{"formula": "S substituting for Si at the coincidence interface of Si-terminated CoSi2(111) with two sheets of graphene", "case": "one solute atom per 1.10 nm², matched at 3:7 surface cells, rotated by 10.9°, graphene strained by 0.1% and 0.1%", "xc": "r2SCAN+rVV10", "remark": "not checked against measurements; an idealized interface, with no sites tried inside the graphene", "free surface segregation energy, bulk CoSi2 substitutional site → CoSi2 fracture surface (negative when surface-bound) [eV]": -1.93}
{"formula": "Cl substituting for Co at the coincidence interface of Si-terminated CoSi2(111) with bcc Ta(110)", "case": "one solute atom per 1.22 nm², matched at 5:8 surface cells, rotated by 24.7°, Ta strained by 0.5% and -1.5%", "xc": "DFT-r2SCAN", "remark": "not checked against measurements; an idealized interface, with no sites tried inside the Ta; the conductor would break within itself first", "free-surface segregation energy from a substitutional site in bulk CoSi2 (negative if bound) (solute on the Ta fracture surface) [eV]": -5.42}
{"formula": "substitutional Ti on the Si site at the Si-terminated CoSi2(111)/β-Si3N4(0001) coincidence interface", "case": "one solute atom per 0.49 nm², matched at 4:1 surface cells, rotated by 0°, Si3N4 strained by -1.2% and -1.2%", "xc": "DFT-r2SCAN", "remark": "not checked against measurements; an idealized interface, with no sites tried inside the Si3N4; the fracture surfaces are metastable", "free surface segregation energy, bulk CoSi2 substitutional site → CoSi2 fracture surface (negative when surface-bound) [eV]": -0.32}
{"formula": "S substituting for Si at the coincidence interface of Si-terminated CoSi2(111) with N-terminated wurtzite AlN(000-1)", "case": "one solute atom per 1.10 nm², matched at 9:13 surface cells, rotated by 13.9°, AlN strained by 0.7% and 0.7%", "xc": "DFT-r2SCAN", "remark": "not checked against measurements; an idealized interface, with no sites tried inside the AlN; the conductor would break within itself first", "free surface segregation energy, bulk CoSi2 substitutional site → CoSi2 fracture surface (negative when surface-bound) [eV]": -2.08}
{"formula": "Ti on an interfacial Si site (coincidence interface, Si-terminated CoSi2(111) / Ta-terminated WC-type TaN(0001))", "case": "one solute atom per 0.86 nm², matched at 7:12 surface cells, rotated by 10.9°, TaN strained by -2.2% and -2.2%", "xc": "DFT-r2SCAN", "remark": "not checked against measurements; an idealized interface, with no sites tried inside the TaN; the conductor would break within itself first", "surface segregation energy from a substitutional site in bulk CoSi2 to the TaN fracture surface (negative if favorable) [eV]": 2.00}
{"formula": "S substituting for Co at the coincidence interface of Si-terminated CoSi2(111) with Ru(0001)", "case": "one solute atom per 0.86 nm², matched at 7:13 surface cells, rotated by 5.2°, Ru strained by 2% and 2%", "xc": "DFT-r2SCAN", "remark": "not checked against measurements; an idealized interface, with no sites tried inside the Ru; the conductor would break within itself first", "free surface segregation energy, bulk CoSi2 substitutional site → CoSi2 fracture surface (negative when surface-bound) [eV]": -2.32}
{"formula": "Co on the Si site at the Si-terminated CoSi2(111)/Si-terminated 3C-SiC(111) coincidence interface", "case": "one antisite atom per 1.10 nm², matched at 9:13 surface cells, rotated by 13.9°, SiC strained by 1.5% and 1.5%", "xc": "DFT-r2SCAN", "remark": "not checked against measurements; an idealized interface, with no sites tried inside the SiC", "antisite free-surface segregation energy, CoSi2 fracture surface vs bulk CoSi2 substitutional site (negative if favourable) [eV]": -1.00}
{"formula": "Co substituting for Si at the coincidence interface of Si-terminated CoSi2(111) with Ti(0001)", "case": "one antisite atom per 0.86 nm², matched at 7:12 surface cells, rotated by 10.9°, Ti strained by -2.2% and -2.2%", "xc": "DFT-r2SCAN", "remark": "not checked against measurements; an idealized interface, with no sites tried inside the Ti; the partner has distorted; the host has moments that may be an artifact; the interface was relaxed in a higher electronic state; the conductor would break within itself first", "free-surface segregation energy from a substitutional site in bulk CoSi2 (negative if bound) (antisite atom on the Ti fracture surface) [eV]": 0.70}